Task: estimate the r2SCAN result for MgHf2In5 [Pbam, #55].
Answer: interband contribution to ε2 at 3 eV 16 and interband contribution to ε2 at 5 eV 10

Task: estimate the r²SCAN+U+rVV10 result for Ag3MnBr6Cl2 [C2/m, #12].
Answer: Fermi-level DOS projected onto Ag 4d orbitals (per eV per Ag atom) 0.60, Fermi-level DOS projected onto Mn 3d orbitals (per eV per Mn atom) 0.20, Fermi-level DOS projected onto Br 4p orbitals (per eV per Br atom) 0.68 and Fermi-level DOS projected onto Cl 3p orbitals (per eV per Cl atom) 0.44

Task: estimate the r2SCAN result for half-Heusler TaIrSn.
Answer: mean net atomic charge of Ta from Bader analysis 1.50 e, mean net atomic charge of Ir from Bader analysis -1.91 e and mean net atomic charge of Sn from Bader analysis 0.40 e

Q: What does r²SCAN+rVV10 give for RbLiUSe3 [Cmcm, #63]?
A: The electron m* (∥ c) is 3.4 m0 and the electron effective mass along a is 10 m0.

Q: What does r2SCAN give for ZrCoRhZn [F-43m, #216]?
A: The shear elastic modulus is 58.4 GPa, the modulus of elasticity is 156 GPa, the lateral contraction ratio ν is 0.33, the mass per unit volume is 9.00 g/cc, the bulk modulus −V(∂P/∂V) is 157 GPa and the universal elastic anisotropy (AU) is 0.83.

Q: What does r2SCAN give for La4Co4Ga [C2/m, #12]?
A: The N(EF) is 0.72 per eV per atom.

Q: What does r2SCAN give for RbCoC4O4 [C2/c, #15]?
A: The effective electron mass in the b direction is 6.0 m0 and the electron effective mass along a direction 4° from [001] is 14 m0.

Q: What does r2SCAN give for NaAsTeO5 [P-1]?
A: The effective electron mass along a direction 19° from [010] is 0.71 m0, the electron effective mass at 4° from the a axis is 1.2 m0 and the electron effective mass along a direction 6° from the reciprocal axis c* is 2.3 m0.

Task: estimate the r2SCAN result for Y6Co2Ir [C2/m].
Answer: net magnetization 0.00 μ_B/atom

Task: estimate the r2SCAN result for Ni2InAl [P63/mmc, #194].
Answer: unscreened Drude plasma frequency ħω_p 5.96 eV, lowest of the three principal unscreened plasma energies 5.43 eV, lowest plasmon frequency 14.51 eV, solar absorptance of an opaque sample 43 %, VLT (10 nm film) 34 % and width of the photon-energy range with hyperbolic dispersion 0.00 eV

Q: What does r2SCAN give for K2SmYO4 [P2/m, #10]?
A: The electron effective mass me* at 14° to [10−1] is 0.64 m0, the electron effective mass me* at 18° to [101] is 0.77 m0 and the effective electron mass in the b direction is 0.78 m0.

Q: What does r²SCAN+rVV10 shifted to the HSE06 gap give for Sr2NI [R-3m]?
A: The static refractive index n(0) is 2.21, the ion-clamped dielectric constant is 4.90, the refractive index n (λ = 589 nm) is 2.35, the long-wavelength refractive-index anisotropy is 0.055, the birefringence at a wavelength of 589 nm is 0.067 and the Abbe coefficient is 11.